Simulation summary

Crystal; Symmetry; Case; Theory; Remark; Result
orthorhombic TiNiCu2; Pmmn, #59; -; DFT (r2SCAN); -; "current spin polarization (I_maj − I_min)/(I_maj + I_min) 0.00 %; lowest intraband plasma frequency over all polarization directions 2.92 eV; intraband plasma frequency maximised over crystal directions 4.78 eV; ρ × λ 13.3 10⁻¹⁶ Ω m²; best-axis ρλ product 8.6 10⁻¹⁶ Ω m²; ρ × λ (worst-case axis) 20.1 10⁻¹⁶ Ω m²"
orthorhombic Cs2SnF4; Pnma, #62; -; DFT (r2SCAN); -; mean atomic volume 23.0 Å3/atom
Sc10RuRhPd6CuHg; P4mm; -; DFT (r2SCAN); -; "energy relative to competing phases 36 meV/atom; E_coh per atom 4.82 eV/atom; density of states at the Fermi level 0.60 per eV per atom"
orthorhombic RbW2O6; Cmmm, #65; -; DFT (r2SCAN); -; net spin moment 0.00 μB/atom
orthorhombic Ba5P3(001) surface; Pnma, #62; -; DFT (r2SCAN); on (001), C next to Ba, H to P; E_FS(CH4 dissociation, adjacent fragments, r²SCAN) 0.54 eV
monoclinic ScSeS; C2/m, #12; -; hybrid DFT (HSE06); -; theoretical band gap 1.87 eV
rhombohedral Li3V4B10F2; R-3m, #166; -; DFT-PBEsol; -; bulk modulus K 169 GPa
cubic RaCaTi2O6; Pm-3m, #221; -; r2SCAN+rVV10; -; "mass per unit volume 6.19 g cm⁻³; energy relative to competing phases 57 meV/atom; E_coh per atom 6.47 eV/atom"
triclinic HfSn3F12; P-1, #2; -; DFT (r2SCAN); -; bulk modulus K 13 GPa
hexagonal Be3TaN3; P-6m2, #187; neutral nitrogen-site vacancy; DFT (r2SCAN); -; change in total cell magnetization due to one vacancy 1 Bohr magnetons
monoclinic ScZrTa2C4; P2/m, #10; -; DFT (r2SCAN); -; mean atomic volume 11.8 Å3/atom
trigonal HfGa2Al(0001) surface; P-3m1, #164; -; DFT (r2SCAN); -; E_vac − E_F 4.40 eV
Ti6PoS14; R-3; -; HSE06+D3; -; mean atomic volume 20.9 Å3/atom
Ni4MnGe3O12; R-3; (0001) surface; r2SCAN+U; -; E_vac − E_VBM 5.76 eV
tetragonal Zn3BeAl8O16; P-4m2, #115; -; DFT (r2SCAN); -; mean atomic volume 9.1 Å3/atom
TaCoB3; Cmcm; (010) surface, no spin; DFT (r2SCAN); -; E_surf 2.60 J/m²